- InGa3O6 (R3): CHGNet 0.3.0 (machine-learned potential) volume 10.8 Å³ per atom
- Cs2Au2Br5Cl (Fmm2): PET-MAD-S 1.6 (machine-learned potential) volume 34.1 Å³ per atom